{"compound": "Ti₂CN", "space_group": "I4₁/amd, No. 141", "system": "Cl bound to the N vacancy, Cl, neighbours: 6×Ti, 8×C, 4×N", "method": "r2SCAN+rVV10 on rescaled r2SCAN geometries", "remark": "not checked against measurements; the lowest interstitial has a host atom off its site, which may take a high barrier to reach; in the undisturbed crystal it would dissolve less, bind to vacancies much more strongly and perhaps move faster; the small cell strains the interstitial, raising its energy", "binding energy Eb between the vacancy and the Cl interstitial (zero-point vibrations omitted, positive if binding is favourable) [eV]": 6.29, "Cl–vacancy binding energy (relative to interstitial Cl, positive for attraction, with r2SCAN ZPE correction) [eV]": 6.29}
{"compound": "ZrB₂", "space_group": "P6/mmm, No. 191", "system": "Cl bound to the B vacancy, Cl adjacent to 3 B and 6 Zr", "method": "r2SCAN+rVV10 on rescaled r2SCAN geometries", "remark": "not checked against measurements", "binding energy Eb between the vacancy and the Cl interstitial (zero-point vibrations omitted, positive if binding is favourable) [eV]": 6.48, "Cl–vacancy binding energy (relative to interstitial Cl, positive for attraction, with r2SCAN ZPE correction) [eV]": 6.54}
{"compound": "ZrSi₂", "space_group": "Cmcm, No. 63", "system": "Cl bound to the Zr vacancy, Cl coordinated by 3 Zr and 7 Si, host Si displaced from the lattice sites", "method": "r2SCAN meta-GGA", "remark": "not checked against measurements", "binding energy Eb between the vacancy and the Cl interstitial (zero-point vibrations omitted, positive if binding is favourable) [eV]": 2.26, "Eb of interstitial Cl to the vacancy (with ZPE, Eb > 0 for attraction) [eV]": 2.26}
{"compound": "Ta₂AlC", "space_group": "P6₃/mmc, No. 194", "system": "Cl bound to the Ta vacancy, Cl adjacent to 3 Al and 1 Ta", "method": "PBEsol on rescaled r2SCAN geometries", "remark": "not checked against measurements", "binding energy Eb between the vacancy and the Cl interstitial (zero-point vibrations omitted, positive if binding is favourable) [eV]": 1.58, "Cl–vacancy binding energy (relative to interstitial Cl, positive for attraction, with r2SCAN ZPE correction) [eV]": 1.59}
{"compound": "RuO₂", "space_group": "P4₂/mnm, No. 136", "system": "Cl bound to the O vacancy, Cl adjacent to 3 Ru and 5 O", "method": "RPBE on rescaled r2SCAN geometries", "remark": "not checked against measurements; run without spin, though r2SCAN would give the crystal moments", "binding energy Eb between the vacancy and the Cl interstitial (zero-point vibrations omitted, positive if binding is favourable) [eV]": 5.83, "Cl–vacancy binding energy (relative to interstitial Cl, positive for attraction, with r2SCAN ZPE correction) [eV]": 5.83}